{"compound": "Ga2 Ir1 Mg6", "space_group": "P-62m", "method": "r2SCAN", "unscreened plasma energy of free electrons [eV]": 5.00, "least unscreened plasma energy over polarisations [eV]": 4.71, "lowest plasmon [eV]": 12.41, "plasmonic quality −ε1/ε2 at 633 nm": 0.46, "sunlight absorbed by an opaque piece [%]": 29, "daylight through a 10 nm film [%]": 19}
{"compound": "rock-salt EuSe", "space_group": "Fm-3m", "system": "151Eu Mössbauer spectrum", "method": "r²SCAN+rVV10", "isomer shift against EuF3 (Eu) [mm/s]": -11.1, "quadrupole coupling (Eu) [mm/s]": 0.00}